r2SCAN ΔSCF on r2SCAN+rVV10 geometries run on bare monoclinic HfO2(-111), surface O atom (bonded to 3 Hf, and to O of the adsorbate; 0.7 Å below the adsorbate-free surface's top heavy atom) beside adsorbed atomic O, coverage 0.76 per nm² (remark: its lab check passed, but had no case like this; less sure, as electrons probably drifted into a level that the hole pulls down) finished: O 1s BE (vs. E_vac of the adsorbate-free surface, one-point calibration to experiment) = 537.88 eV, O 1s core-level shift with respect to the substrate line = 2.40 eV, ΔBE_final(O 1s) vs. substrate peak = 0.40 eV